Calculated properties

Formula  Symmetry  Functional  Remark  Energy of mixing from Sc3Ir2Sn and Sc3Co2Sn in the P4/mmm structure [meV/atom]
tetragonal Sn₂Ir₃CoSc₆  I4mm  r2SCAN  doubtful: the reference from which the result counts may be unsound  -0.672